WTiN [P2/m], on the lattice of WMoN / r2SCAN / mean nearest-neighbor separation: 2.071 Å / ⟨dNN⟩ (Ti site, 3-fold coordination): 2.071 Å
AgLiCdO2 [C2/m], on the lattice of NaLiCdO2 / r2SCAN / mean nearest-neighbor separation: 2.005 Å / ⟨dNN⟩ (Ag site, 8-fold coordination): 2.646 Å
IrAgCuGa [F-43m], on the lattice of IrPdCuGa / r2SCAN / mean nearest-neighbor separation: 2.596 Å / ⟨dNN⟩ (Ag site, 8-fold coordination): 2.596 Å
scheelite-type scandium vanadate [I41/a, tetragonal], +1.5% (001) biaxial strain, out-of-plane dimension fixed / r2SCAN / mean nearest-neighbor separation: 1.817 Å / minimum distance from V to its nearest neighbors: 1.734 Å / distance from vanadium to the furthest atom in its first coordination sphere: 1.734 Å